First-principles data

formula  symmetry  functional  remark  result  experiment
O4Sr2Zr  No. 55  DFT (PBEsol)  -  E_f -3.2 eV/atom  -
Al2RhV5  No. 115  DFT (r2SCAN)  -  D(E) averaged from about 0.2 eV below to about 0.2 eV above EF 0.630 states/eV per atom  -
CHfN3Zr3  No. 221  hybrid DFT (HSE06)  without LO-TO splitting  highest phonon wavenumber at q = 0 (without LO–TO splitting) 562 cm^-1  -
lanthanum silver oxysulfide  No. 67  DFT (r2SCAN)  -  theoretical density 6.225 g cm⁻³; mean nearest-neighbor separation 2.399 Å; unit-cell parameter a 5.774 Å; unit-cell parameter b 5.775 Å; c lattice constant 9.435 Å; average distance from the Ag site to its 2 nearest neighbors 2.418 Å  LaAgOS (P4/nmm): density = 6.3 g/cm³ (directly measured, not from X-ray cell, measured density)